Computed values

[r2SCAN meta-GGA] Mg2PdGa (F-43m, cubic): ratio of the two largest principal plasma energies (smaller/larger) = 1
[r2SCAN meta-GGA] NaW2O6 (P4/m): ratio of the two largest principal plasma energies (smaller/larger) = 0.62, imaginary part of the interband dielectric function averaged over 800–2500 nm = 3.1, volume-normalized absorption cross-section of a small spherical particle in water, averaged over λ = 700–1350 nm = 39.1 μm² per μm³, volume-normalized absorption cross-section of a small spherical particle in water, averaged over λ = 400–700 nm = 4.7 μm² per μm³
[r2SCAN+rVV10] hexagonal copper monoselenide: ratio of the two largest principal plasma energies (smaller/larger) = 1
[r2SCAN+rVV10] YCBr (C2/m): ratio of the two largest principal plasma energies (smaller/larger) = 0.75
[r2SCAN meta-GGA] Li3Cu2P2 (P-4m2, tetragonal): ratio of the two largest principal plasma energies (smaller/larger) = 1, CIELAB a* − b* = 25
[r2SCAN meta-GGA] Sc3Ti2N5 (R-3m, rhombohedral): ratio of the two largest principal plasma energies (smaller/larger) = 1, imaginary part of the interband dielectric function averaged over 800–2500 nm = 10.4, volume-normalized absorption cross-section of a small spherical particle in water, averaged over λ = 700–1350 nm = 21.5 μm² per μm³, volume-normalized absorption cross-section of a small spherical particle in water, averaged over λ = 400–700 nm = 15.9 μm² per μm³
[r2SCAN meta-GGA] Y3Th12P16 (Im-3m): ratio of the two largest principal plasma energies (smaller/larger) = 1
[r2SCAN+rVV10] BaMgBiAs (I4/mmm, tetragonal): ratio of the two largest principal plasma energies (smaller/larger) = 1
[r2SCAN meta-GGA] Li2CuSn (F-43m, cubic): ratio of the two largest principal plasma energies (smaller/larger) = 1
[r2SCAN+rVV10] Ba2PdP3 (P21/c, monoclinic): ratio of the two largest principal plasma energies (smaller/larger) = 0.79
[r2SCAN meta-GGA] Li2MgBi (Fm-3m): ratio of the two largest principal plasma energies (smaller/larger) = 1
[r2SCAN+rVV10] KIn2S3 (P-3m1, trigonal): ratio of the two largest principal plasma energies (smaller/larger) = 1
[r2SCAN meta-GGA] Li3Au3GeBi2 (Imm2): ratio of the two largest principal plasma energies (smaller/larger) = 0.87
[r2SCAN+rVV10] Y2PBr2 (R-3m, rhombohedral): ratio of the two largest principal plasma energies (smaller/larger) = 1
[r2SCAN+rVV10] BaCu2P2 (I4/mmm, tetragonal): ratio of the two largest principal plasma energies (smaller/larger) = 1
[r2SCAN meta-GGA] Li2MgCd (F-43m, cubic): ratio of the two largest principal plasma energies (smaller/larger) = 1
[r2SCAN meta-GGA] Li15Cu8Si8 (F-43m): ratio of the two largest principal plasma energies (smaller/larger) = 1
[r2SCAN meta-GGA] fluorite-type copper dialuminide: ratio of the two largest principal plasma energies (smaller/larger) = 1
[r2SCAN+rVV10] Hg4TaCl6 (Cmcm, orthorhombic): ratio of the two largest principal plasma energies (smaller/larger) = 0.33
[r2SCAN meta-GGA] NaCdSb (F-43m, cubic) (remark: only rough, in a semimetal): ratio of the two largest principal plasma energies (smaller/larger) = 1
[DFT (PBEsol)] W2BeB3 (Pmm2, orthorhombic), wavelength: 633, thickness: 10: ratio of the two largest principal plasma energies (smaller/larger) = 0.85, reflectance at 633 nm = 73 %, −Re(ε)/Im(ε) at a wavelength of 633 nm = 0.74, L* value = 86, a* = -1, b* component in CIE L*a*b* color space = 13
[r2SCAN+rVV10] dicalcium nitride (R-3m, rhombohedral): ratio of the two largest principal plasma energies (smaller/larger) = 1
[r2SCAN meta-GGA] YPtBi (F-43m) (remark: only rough, in a semimetal): ratio of the two largest principal plasma energies (smaller/larger) = 1
[r2SCAN meta-GGA] HfTa12O29 (I-4m2): ratio of the two largest principal plasma energies (smaller/larger) = 1, imaginary part of the interband dielectric function averaged over 800–2500 nm = 2.4, volume-normalized absorption cross-section of a small spherical particle in water, averaged over λ = 700–1350 nm = 27.5 μm² per μm³, volume-normalized absorption cross-section of a small spherical particle in water, averaged over λ = 400–700 nm = 7.3 μm² per μm³
[r2SCAN meta-GGA] MgAlB (F-43m) (remark: only rough, in a semimetal): ratio of the two largest principal plasma energies (smaller/larger) = 1
[r2SCAN+rVV10] BaZnSbF (P4/nmm) (remark: only rough, in a semimetal): ratio of the two largest principal plasma energies (smaller/larger) = 1
[r2SCAN meta-GGA] KHg2 (Imma): ratio of the two largest principal plasma energies (smaller/larger) = 0.94
[r2SCAN meta-GGA] LiMgPdGe (F-43m): ratio of the two largest principal plasma energies (smaller/larger) = 1
[r2SCAN+rVV10] tetragonal mercury oxide: ratio of the two largest principal plasma energies (smaller/larger) = 1
[r2SCAN meta-GGA] ScZrN2 (R-3m, rhombohedral): ratio of the two largest principal plasma energies (smaller/larger) = 1
[r2SCAN+rVV10] CdPo (F-43m) (remark: only rough, in a semimetal): ratio of the two largest principal plasma energies (smaller/larger) = 1
[r2SCAN+rVV10] CaScTaN3 (P3m1, trigonal): ratio of the two largest principal plasma energies (smaller/larger) = 1